DFT results

Within rev-vdW-DF2, HCl adsorbed on Al-terminated θ-CuAl2(001) precovered with 13.7 O per nm² (1.46 nm² cell) (remark: this method missed its lab check on clean surfaces; the surface itself rearranges; the layer rearranges into a lower form than its reference; an adsorbed state may be short-lived; the layer has a lower arrangement that the search missed; may include a further rebuilding of the surface) is found to have an adsorption energy (negative if bound) of 0.09 eV.
an N dangling bond (backed by two Si) near the interface of SiO2 on Si3N4 (model 2) (1.2 Å into the amorphous Si3N4 from interface 2) was studied in HSE06 hybrid DFT (remark: one site in one model; this method missed its lab check), where its transition level above valence band of amorphous Si3N4 (0/-1) equals 1.56 eV, its transition level below conduction band of amorphous Si3N4 (0/-1) equals 2.89 eV, its transition level above valence band of amorphous SiO2 (0/-1) equals 4.18 eV and its transition level below conduction band of amorphous SiO2 (0/-1) equals 3.30 eV.
The reaction N-H* + SiH(NMe2)3 → N-SiH(NMe2)2* + HNMe2 (SiH(NMe2)3 = tris(dimethylamino)silane) on amorphous Si3N4 with 4.3 NH2 and 4.3 NH per nm² (1.16 nm² cell, gas at 10 Pa) was studied in transition-state theory on optB88-vdW//r2SCAN+rVV10 (remark: r2SCAN+rVV10 missed its lab check on sticking probabilities; its edge-sharing tetrahedra may be unusually reactive; one patch of a glass that a learned potential made; the adsorbed and transition states count from slightly different forms of the surface; the slab has a lower form), where its log10 of the net rate per site in s⁻¹, ignoring competing reactions (150 °C) equals -6.3, its log10 of the net rate per site in s⁻¹, ignoring competing reactions (250 °C) equals -5.6, its log10 of the net rate per site in s⁻¹, ignoring competing reactions (350 °C) equals -5.1 and its log10 of the net rate per site in s⁻¹, ignoring competing reactions (450 °C) equals -4.7.
Within HSE06 hybrid DFT, N incorporated on the O sublattice in baddeleyite-type hafnia (on the O site with 4 Hf neighbours at a mean 2.20 Å, net spin 1 μB at charge 0 and 0 μB at charge -1, in a metastable form at charge 0) (remark: one charge is never the lowest (negative U); such barriers missed their lab check, and real ones can be far lower) is found to have a classical capture barrier from the configuration-coordinate curves (electron capture at charge 0) of 1.69 eV and a Marcus capture barrier (electron capture at charge 0) of 1.96 eV.